Calculated properties

| Crystal | Space group | Functional | Remark | Formation energy [eV/atom] |
|---|---|---|---|---|
| monoclinic LaLuO3 (lanthanum lutetium oxide) | #11 | PBE+D4 | doubtful: it includes the strain energy of another functional's geometry | -3.51 |